Calculated properties

compound  space group  case  functional  remark  result
La6InPb2  P-62m  -  mBEEF  -  average DOS within approximately ±0.4 eV of the Fermi level 1.316 states/eV per atom
Fe-Co-Pt compound Fe13Co2Pt  P4/mmm  point defect Ni(Fe) (site 4 of 4), Ni doping level: 3.85%  optPBE-vdW  -  average DOS within approximately ±0.4 eV of the Fermi level 0.788 states/eV per atom; spin polarization ratio near the Fermi energy -27.17 %; net μ_spin per cell 73.09 μB; max. atomic spin moment ms 2.654 μB
Pd2Ni2GeTi  P4mm  -  DFT-HSE06  doubtful: the average over energy may be far from the value at the Fermi level itself, and can even change the other way  average DOS within approximately ±0.4 eV of the Fermi level 0.341 states/eV per atom
ZrRhAs (zirconium rhodium arsenide)  Pnma  -  DFT-r2SCAN  doubtful: the average over energy may be far from the value at the Fermi level itself, and can even change the other way  average DOS within approximately ±0.4 eV of the Fermi level 0.261 states/eV per atom
Nb3Se4 (niobium selenide)  P63/m  point defect La(Nb), on 1 of 12 sublattice sites  DFT-r2SCAN  -  average DOS within approximately ±0.4 eV of the Fermi level 0.360 states/eV per atom
Sc-Rh-Cu compound Sc3Rh2Cu  P2/m  -  DFT-PBEsol  -  average DOS within approximately ±0.4 eV of the Fermi level 0.593 states/eV per atom
Mg-Nb-Rh-In compound Mg2NbRh4In  P4/mmm  -  WC  -  average DOS within approximately ±0.4 eV of the Fermi level 0.355 states/eV per atom
beta-Mn-type Mo3Al2C  -  vanadium substitutional on Mo, on 1 of 12 sublattice sites  DFT-PBEsol  -  average DOS within approximately ±0.4 eV of the Fermi level 0.647 states/eV per atom
Sc4BiAsSe2  P2/m  -  r²SCAN+SOC  -  average DOS within approximately ±0.4 eV of the Fermi level 0.451 states/eV per atom
Cu-Sn compound Cu3Sn  P63/mmc  point defect Sc(Sn), on 1 of 6 sublattice sites  DFT-r2SCAN  -  average DOS within approximately ±0.4 eV of the Fermi level 0.299 states/eV per atom
Pt3Bi4Te2 (platinum bismuth telluride)  P31m  point defect Br(Te), on 1 of 6 sublattice sites  DFT-PBEsol  -  average DOS within approximately ±0.4 eV of the Fermi level 0.451 states/eV per atom
Zr-Pd-Zn compound Zr2Pd9Zn  P4/mmm  -  DFT-r2SCAN  -  average DOS within approximately ±0.4 eV of the Fermi level 0.461 states/eV per atom
Ca-Pd-Zn compound CaPd4Zn2  I4/mmm  -  DFT-r2SCAN  -  average DOS within approximately ±0.4 eV of the Fermi level 0.367 states/eV per atom
SnGe2 (tin germanide)  I-4m2  point defect Sb(Ge) (next to 4 Sn), on 1 of 20 sublattice sites  DFT-PBEsol  -  average DOS within approximately ±0.4 eV of the Fermi level 0.169 states/eV per atom
Sc-Zr-In compound ScZrIn  P63/mmc  -  BEEF-vdW  -  average DOS within approximately ±0.4 eV of the Fermi level 1.243 states/eV per atom
Sr2CuPAs  Cmc21  -  BEEF-vdW  -  average DOS within approximately ±0.4 eV of the Fermi level 0.523 states/eV per atom
Mg-La-Rh-Ag compound Mg4La2RhAg  Amm2  neutral point defect V(La) (17-fold site), 32-atom supercell  DFT-HSE06  -  average DOS within approximately ±0.4 eV of the Fermi level 0.537 states/eV per atom
Ta2NbNi3Al6  Cm  neutral Al vacancy (site 4 of 6), 36-atom cell  DFT-r2SCAN  -  average DOS within approximately ±0.4 eV of the Fermi level 0.636 states/eV per atom
La2Pd3InSi4 (lanthanum palladium indium silicide)  P-4m2  neutral point defect V(Si) (site 3 of 3), 30-atom supercell  DFT-HSE06  -  average DOS within approximately ±0.4 eV of the Fermi level 0.310 states/eV per atom
La2Cu2GeSn  P-6m2  neutral point defect Sn(Ge), 24-atom supercell  DFT-r2SCAN  -  average DOS within approximately ±0.4 eV of the Fermi level 0.426 states/eV per atom
Zr-Sc-Ir-In compound Zr3ScIr6In4  Pm  -  DFT-HSE06  -  average DOS within approximately ±0.4 eV of the Fermi level 0.475 states/eV per atom
Au2Ag  Pnma  neutral Ag-on-Au antisite (site 2 of 2), 24-atom cell  mBEEF  -  average DOS within approximately ±0.4 eV of the Fermi level 0.255 states/eV per atom
Rb2TcCl6 (rubidium technetium chloride)  Fm-3m  neutral point defect V(Tc), 36-atom supercell  DFT-r2SCAN  -  average DOS within approximately ±0.4 eV of the Fermi level 0.782 states/eV per atom
Hf2TaMoSi2 (hafnium tantalum molybdenum silicide)  Pmn21  neutral point defect V(Hf) (9-fold site), 24-atom supercell  optB86b-vdW  -  average DOS within approximately ±0.4 eV of the Fermi level 0.492 states/eV per atom
Co-Al compound CoAl3  Cmcm  neutral point defect V(Al) (12-fold site), 24-atom supercell  r²SCAN+rVV10  doubtful: the cells may be in different spin or electronic states, so their differences needn't come from the stated change  average DOS within approximately ±0.4 eV of the Fermi level 0.329 states/eV per atom
Mo3B2 (molybdenum boride)  P4/mbm  point defect Gd(Mo) (12-fold site), on 1 of 18 sublattice sites  PBEsol+SOC  -  average DOS within approximately ±0.4 eV of the Fermi level 0.547 states/eV per atom; net μ_spin per cell 6.908 μB; max. atomic spin moment ms 6.712 μB; highest atom-resolved orbital moment mL in absolute value 0.013 μB
Hf4InTe8 (hafnium indium telluride)  R-3m  neutral point defect In(i), 26-atom supercell  r²SCAN+SOC  -  average DOS within approximately ±0.4 eV of the Fermi level 0.415 states/eV per atom
Zr-Mn-Zn-Cu compound ZrMnZn3Cu  R3m  -  DFT-HSE06  -  average DOS within approximately ±0.4 eV of the Fermi level 0.436 states/eV per atom; spin polarization ratio near the Fermi energy -73.99 %; max. atomic spin moment ms 3.988 μB
Al2AsSb  Cm  point defect Bi(Sb) (site 1 of 3), on 1 of 8 sublattice sites  DFT-HSE06  -  average DOS within approximately ±0.4 eV of the Fermi level 0.251 states/eV per atom
Ba3Nb2O7 (barium niobium oxide)  I4/mmm  point defect Fe(Nb), on 1 of 4 sublattice sites  DFT-r2SCAN  -  average DOS within approximately ±0.4 eV of the Fermi level 0.187 states/eV per atom; spin polarization ratio near the Fermi energy -44.02 %; net μ_spin per cell 3.724 μB; max. atomic spin moment ms 3.651 μB
Zn-Ga-Al compound ZnGa4Al5  P-1  point defect Si(Ga) (site 2 of 2), on 1 of 20 sublattice sites  DFT-HSE06  -  average DOS within approximately ±0.4 eV of the Fermi level 0.321 states/eV per atom
TaNb4Se2S2  C2/m  -  DFT-HSE06  -  average DOS within approximately ±0.4 eV of the Fermi level 0.375 states/eV per atom